{"formula": "interstitial H in amorphous InGaZnO4", "case": "168-atom sample no. 6", "xc": "DFT (r2SCAN)", "remark": "a learned potential made the glass; the activation energy is too high, to judge by measurements", "Em (long-range, from the deepest site), q = +1 [eV]": 1.43}
{"formula": "an O vacancy in amorphous In-Ga-Zn oxide (In:Ga:Zn = 3:1:1)", "case": "168-atom sample no. 1", "xc": "DD-PBE0", "remark": "a learned potential made the glass; not checked against measurements", "Em (long-range, from the deepest site), q = +2 [eV]": 1.56}